Computed values

Sc₅CO₅ (C2/m, no. 12) by MACE-MPA-0 (machine-learned potential) => volume 12.3 Å³/atom